DFT results

compound & space group & case & method & remark & ²⁹Si isotropic hyperfine coupling constant [MHz] & anisotropic ²⁹Si hyperfine constant b (A∥ = a + 2b) [MHz] \\
\hline
diamond cubic Si & Fd-3m & As on Si's site next to Pt on Si's site, charge -1, spin 1, about C3v symmetry, nucleus: Si with 4 Si at 2.36 Å, 7.69 Å from the atom with the most spin, mean of 6 alike & DD-PBE0 on HSE06 geometries & the ground state is unsure; sensitive to the k-mesh; rough, as it's sensitive to the k-mesh; the isotropic part lacks core polarization & -3.55 & -0.86 \\